HfO2 in Pca21, N on O's site next to Ti on Hf's site, charge 0, spin 1/2, on the O site with 3 Hf at a mean 2.10 Å, about C1 symmetry, nucleus: O with 2 Hf at 2.04 to 2.14 Å and 1 Ti at 2.07 Å, 2.61 Å from the atom with the most spin | PBEsol on HSE06 geometries (remark: this charge is never the stable one; the electron may be partly the host's own) | isotropic ¹⁷O hyperfine coupling a: -7.00 MHz | axial ¹⁷O hyperfine coupling b (A∥ = a + 2b): -8.82 MHz | quadrupole coupling eQVzz/h of ¹⁷O: 1.32 MHz | net spin on the atom (in its Voronoi cell): 0.055 electrons
β-Ga2O3 in C2/m, #12, Zr-Ca pair (Zr_{Ga}–Ca_{Ga}), charge +1, spin 1/2, on the Ga site with 6 O at a mean 2.00 Å and the Ga site with 6 O at a mean 2.00 Å, about C1 symmetry, nucleus: O with 2 Ga at 1.91 to 2.07 Å and 1 Ca at 2.29 Å, with the most spin | r2SCAN on HSE06 geometries (remark: in a test radical the isotropic part was over 25% off the all-electron value) | isotropic ¹⁷O hyperfine coupling a: -90.7 MHz | axial ¹⁷O hyperfine coupling b (A∥ = a + 2b): -107 MHz
monoclinic ZrO2 in P21/c, N on O's site next to Y on Zr's site, charge -1, spin 1/2, on the O site with 4 Zr at a mean 2.21 Å, about C1 symmetry, nucleus: O with 4 Zr at 2.14 to 2.34 Å, 2.62 Å from the atom with the most spin | DD-PBE0 on HSE06 geometries (remark: this charge is never the stable one) | isotropic ¹⁷O hyperfine coupling a: -12.3 MHz | axial ¹⁷O hyperfine coupling b (A∥ = a + 2b): -5.42 MHz | quadrupole coupling eQVzz/h of ¹⁷O: -0.78 MHz | net spin on the atom (in its Voronoi cell): 0.031 electrons
corundum (Al2O3), Mg-Mg pair (Mg_{Al}–Mg_{Al}), charge +1, spin 3/2, about C1 symmetry, nucleus: O with 2 Al at 1.83 to 1.97 Å and 2 Mg at 1.99 to 2.28 Å, with the most spin, mean of 2 alike | DD-PBE0 on HSE06 geometries (remark: the ground state is unsure) | isotropic ¹⁷O hyperfine coupling a: -16.3 MHz | axial ¹⁷O hyperfine coupling b (A∥ = a + 2b): -39.0 MHz | quadrupole coupling eQVzz/h of ¹⁷O: -13.6 MHz | net spin on the atom (in its Voronoi cell): 0.755 electrons